{"compound": "CO4Si", "space_group": "#150", "method": "MS2", "average electron effective mass [mₑ]": 0.60}
{"compound": "Ti2TaRu3", "space_group": "Cmmm", "method": "PET-OMAD-S (machine-learned potential)", "bulk modulus B0 [GPa]": 223}
{"compound": "CoIn8La2", "space_group": "#123", "method": "r²SCAN+rVV10", "electronic density of states near the Fermi level (within about 0.4 eV) [states/eV per atom]": 0.448}
{"compound": "NiTe", "system": "sheet, +1.2% biaxial strain in its plane", "method": "DFT (PBE)", "electronic density of states near the Fermi level (within about 0.2 eV) [states/eV per atom]": 0.926, "mean in-plane 2D stress (positive = tensile) [N/m]": 0.565}
{"compound": "ordered AgCl0.5Br0.5", "space_group": "#166", "system": "+1.5% (0001) biaxial strain", "method": "GLLB-SC", "theoretical bandgap energy [eV]": 2.04}
{"compound": "B2NP", "space_group": "#35", "system": "at 1.5 gigapascals", "method": "PBE+D3(BJ)", "remark": "without LO-TO splitting", "highest optical phonon frequency at Γ [cm⁻¹]": 1251}
{"compound": "ordered Ga0.8Al0.2P0.4As0.6", "space_group": "#160", "system": "-0.75% (0001) biaxial strain", "method": "DFT (PBEsol)", "lattice parameter a [Å]": 3.914, "lattice parameter c [Å]": 48.45, "density [g/cm^3]": 4.592, "mean nearest-neighbour distance [Å]": 2.387, "distance from gallium to the closest atom in its first coordination shell [Å]": 2.354, "maximum first-shell Ga–neighbour separation r_max [Å]": 2.452}
{"compound": "InGa4N5", "space_group": "R3m", "system": "-3% biaxial strain in the (0001) plane", "method": "DFT-LDA", "average electron effective mass [mₑ]": 0.14}
{"compound": "Co2Ni2Al3", "space_group": "R-3m", "system": "+1.2% biaxial strain in the (0001) plane", "method": "PET-OMat-S (machine-learned potential)", "E_strained − E_unstrained [meV/atom]": 3.054, "mean in-plane stress σ∥ (positive = tensile) [GPa]": 3.221}
{"compound": "CrF2", "space_group": "P21/c", "system": "+2.4% biaxial strain in the (100) plane", "method": "r²SCAN+rVV10", "lowest optical phonon frequency at Γ (imaginary shown as negative) [cm⁻¹]": 55.80}
{"compound": "Pb2TiSnO6", "space_group": "P4mm", "method": "MACE-MPA-0 (machine-learned potential)", "remark": "without LO-TO splitting", "highest optical phonon frequency at Γ [cm⁻¹]": 740}
{"compound": "titanium monosilicide", "space_group": "#65", "system": "+3.38% shear, axes [010] and [001]", "method": "PET-OMAD-S (machine-learned potential)", "remark": "without LO-TO splitting", "highest optical phonon frequency at Γ [cm⁻¹]": 371}